Computed values

With PBE+D3, we obtain for Ga2SeS (space group P-6m2) a V/N of 23.5 Å³/atom.